gaseous InMe2(dmae), name: (2-dimethylaminoethoxo)dimethylindium by B2GP-PLYP-D3(BJ)//ωB97X-D3(BJ) (remark: not checked against measurements) => vertical ionization energy 8.34 eV, adiabatic ionization energy 7.84 eV
non-crystalline Ga-Zn oxide of metal composition Ga:Zn = 1:5, O vacancy (charge +1; the missing O was bonded to 4 Zn; nearest metals Zn at 1.8 Å, Zn at 1.9 Å, Zn at 2.4 Å, Zn at 3.0 Å and Zn at 3.1 Å) by r2SCAN meta-GGA (remark: not checked against measurements; a learned potential made the glass; this form is never the stable one in HSE06) => standard deviation of the whole ESR pattern from In, Ga and H hyperfine splittings 0.4 mT, standard deviation of the whole ESR pattern from In, Ga and H hyperfine splittings (without the nucleus that adds most) 0.4 mT, participation ratio of the spin (as a share of a cell of about 150 atoms) 0.062
4H-silicon carbide (space group P6₃mc, #186), Ga-on-Si substitution, 4H polytype, charge 0, spin 1/2, on the hexagonal site of Si, about C1 symmetry by HSE06 hybrid DFT => net spin on all the C atoms 0.94 electrons, net spin on all the Ga atoms 0.03 electrons, net spin on all the Si atoms 0.03 electrons
gas-phase reaction HfBr3 → HfBr2 + Br by a collision-limit estimate on PBE0-D3(BJ) with Lindemann falloff (remark: not checked against measurements) => log10 of an upper bound on the rate constant in s⁻¹ (300 °C, in 100 Pa of N2) -25.8
aqueous Si–Si bond cleavage in Si(SiH₃)(OH)₂-SiH₃ (a cluster model of silicon) by H2O with the assistance of H₃PO₄, 3 further explicit waters, etchant at 1 mol/L, direct path with no adduct by ωB97M-V/C-PCM//B3LYP-D4 (remark: this method missed its lab check; the change with temperature is unreliable) => log10 of the Eyring rate per bond in s⁻¹ (80 °C, 1 mol/L of etchant) -3.7, log10 of the Eyring rate per bond in s⁻¹ (160 °C, 1 mol/L of etchant) -2.6
a free-standing (111) film of 5 cation layers cut from cubic P-43m HfO2, with 2 H2O taken up on each face per 44 Å² cell by one-shot HSE06 on r²SCAN+rVV10 orbitals and geometries (remark: not checked against measurements; the film left that phase as it relaxed, and what it became depends on the search) => excess energy per surface area (mean of both faces, relative to the crystal and free H2O at 0 K) 0.064 J/m², energy relative to the bulk monoclinic (P21/c) phase and free H2O at 0 K 202.6 meV per cation
anatase cell of 8 TiO₂ units with 1 In and 1 Sb occupying Ti positions, lowest arrangement found, stress-free, space group P1, the ideal anatase cell's axes a ≤ b by DFT (PBEsol) (remark: the same calculation in r2SCAN+rVV10 missed its lab check; the cell is polar, so this may be a frozen ferroelectric's response) => soft-mode frequency along a 122 cm-1, soft-mode frequency along b 46 cm-1, soft-mode frequency along c 333 cm-1, soft-mode share of the ionic permittivity along a 0.19, soft-mode share of the ionic permittivity along b 0.38, soft-mode share of the ionic permittivity along c 0.16
diamond cubic silicon, Al–vacancy pair, charge -2, spin 1/2, about C2h symmetry, nucleus: Al with 6 Si at 2.70 to 2.74 Å, part of the defect, 2.73 Å from the atom with the most spin by HSE06 hybrid DFT (remark: the isotropic part lacks core polarization) => principal ²⁷Al hyperfine value (smallest in size) -64.4 MHz, principal ²⁷Al hyperfine value (middle in size) -67.6 MHz, principal ²⁷Al hyperfine value (largest in size) -69.9 MHz
orthorhombic Pca2_1 Hf₀.₅Zr₀.₅O₂ with Y and Ge on 12.5% and 6.25% of the cation sites and compensating V_O on 3.12% of the O sites, stress-free, one quasi-random Hf13Zr13Y4Ge2O62 cell by DFT-LDA (remark: not checked against measurements) => Hill bulk modulus 195 GPa, Hill shear modulus 84 GPa
first transition state in the aqueous cleavage of the Si-N bond of Si(NH2)3-NHSi(NH2)3 (a cluster model of silicon nitride) by F⁻, 3 further explicit waters, etchant at 1 mol/L, associative path; at this point: Si-F forms by B3LYP-D4/C-PCM => Si-N distance (bond to the leaving group) 1.738 Å, magnitude of the imaginary frequency 149 cm-1, Si-F distance (forming bond) 2.267 Å, angle between the forming bond and the bond to the leaving group 81 degrees
a-In–Ga–Zn–O with cation ratio In:Ga:Zn = 2:1:2, In atom (neighbours O at 2.07, 2.07, 2.13, 2.18 and 2.20 Å; nearest metal Zn at 3.08 Å), defect-free, quenched sample 4 by r2SCAN meta-GGA (remark: not checked against measurements; a learned potential made the glass) => initial-state In 1s binding-energy shift (relative to its element's mean in the defect-free film) 0.21 eV
N₂H₄* + Cl* → NH₂NH* + HCl* on Cu(111) by harmonic transition-state theory on rev-vdW-DF2 (remark: this method missed its lab check on barriers; a lower minimum than the products' lies just after the saddle) => log10 of the backward rate constant in s⁻¹ (300 °C, per site at unit coverages) 11.8
the gas-phase ion-pair formation e⁻ + BaCl2 → BaCl⁺ + Cl⁻ + e⁻ by PBE0-D3(BJ)//ωB97X-D3(BJ) (remark: not checked against measurements) => thermochemical threshold energy at 0 K 6.38 eV
O vacancy near the amorphous Al₂O₃/amorphous InGaZn₄O₇ interface, 5.1 Å into the amorphous Al2O3 from interface 2, total charge +2, reaction: H in the O vacancy + H on a nearby anion → the vacancy + H2 by HSE06 + transition-state theory with a kT/h prefactor (remark: one path at one site in one model; may include a change elsewhere in the stack; not checked against measurements) => log10 of the zero-point-corrected forward rate per second (at 125 °C) -2.1, log10 of the zero-point-corrected forward rate per second (at 400 °C) 4.3, log10 of the zero-point-corrected reverse rate per second (at 125 °C) -1.2, log10 of the zero-point-corrected reverse rate per second (at 400 °C) 4.8
titanium disilicide (space group Fddd, #70), single Si self-diffusion hop by the vacancy mechanism, 2.67 Å jump with fractional vector 0, 0.32, 0, with a the shortest axis and c the longest by PBEsol + a wind-force scattering model (remark: the same calculation in r2SCAN missed its lab check; its sign is often wrong in transition metals) => electron-wind coefficient K, the wind's effective charge times the resistivity (negative if pushed along the electron flow) (current along the jump) -91 μΩ cm
the reaction Ir(MeCp)(chd)* + O* → Ir(MeCp)* + cyclo[CH(O)CHCH2CH2CHCH]* on Ir(211), chd: 1,3-cyclohexadiene by rev-vdW-DF2 (remark: this method missed its lab check; a much lower path may exist; only an estimate, as no saddle converged) => activation barrier from the separately adsorbed reactants 2.84 eV
gas-phase reaction Si(CH3)3(NHSi(CH3)3) + Si(OH)3(Si(OH)3) → Si(CH3)3(Si(OH)3) + Si(CH3)3(NHSi(OH)3), second reactant: a molecular model of an oxygen vacancy, which is an Si-Si bond; surface modeled: silica by ωB97X-D3(BJ) => reaction entropy at 298 K and 1 bar 21.2 J/(mol K), zero-point contribution to the reaction enthalpy -0.3 kJ/mol
bare Mo(110) surface, reaction HfCp(NMe2)3 → Hf(NMe2)3* + C5H5* (HfCp(NMe2)3 = (cyclopentadienyl)tris(dimethylamido)hafnium), 1.12 nm² cell by r²SCAN+rVV10 (remark: crowded by its periodic images; the saddle covers only part of the step) => Bader charge of the reacting Hf atom at the transition state 2.19 e
H₂O adsorbed on low-cristobalite SiO₂(101) with a surface Si–H density of 4.9 nm⁻², coverage 0.61 per nm², intact by ωB97M-V//r²SCAN+rVV10 (remark: not checked against measurements) => adsorption energy (negative if bound) -0.26 eV
gaseous AuF2⁺, triplet, cation of: gold difluoride by ωB97X-D3(BJ) => Hirshfeld charge on the Au atom 1.18 e, Hirshfeld charge on each F atom -0.09 e, Hirshfeld spin population on the Au atom 1.25, Hirshfeld spin population on each F atom 0.38
carbon (space group Fd3̄m, #227), B at a substitutional site, in its lowest form at each charge by DD-r²SCAN => isotropic principal value of the elastic dipole (positive if it expands the crystal) (charge -1, Fermi level at the valence band top) 5.3 eV
inward hopping of H atoms at the NiSi(111) surface with Ni/Si termination, axes b < a < c, 1.3 H atoms/nm², from its most stable site up to 2.15 Å deep to that 2.15 to 4.3 Å deep, no tunneling by BEEF-vdW + harmonic transition-state theory on rescaled rev-vdW-DF2 geometries and vibrations (remark: not checked against measurements) => log10 of the rate constant in s⁻¹ (200 °C) 8.8, log10 of the rate constant in s⁻¹ (300 °C) 9.6, log10 of the rate constant in s⁻¹ (400 °C) 10.2
Zn-Ti co-doped wurtzite AlN with 8.33% Zn and 8.33% Ti on the cation sites, (0001) film at +2% biaxial strain, one quasi-random Al40Zn4Ti4N48 cell, single domain by r2SCAN meta-GGA (remark: not checked against measurements) => piezoelectric constant e33 2.17 C/m², piezoelectric constant e31 -0.43 C/m², piezoelectric constant e15 -0.12 C/m², piezoelectric constant e31,f of a clamped film -1.29 C/m²
bixbyite indium(III) oxide, vacancy on the In sublattice, on the In site with 6 O neighbours at a mean 2.19 Å, net spin 2 μB at charge +1 and 1 μB at charge 0 by r2SCAN meta-GGA (remark: the same atoms are lower as another defect; such values missed their lab check) => relaxation energy (charge +1, from the geometry of charge 0) 0.39 eV, Huang Rhys factor (charge +1, from the geometry of charge 0) 8.2, effective phonon energy (charge +1, along the +1/0 configuration coordinate) 32 meV, relaxation energy (charge 0, from the geometry of charge +1) 0.43 eV, Huang Rhys factor (charge 0, from the geometry of charge +1) 9.0, effective phonon energy (charge 0, along the +1/0 configuration coordinate) 35 meV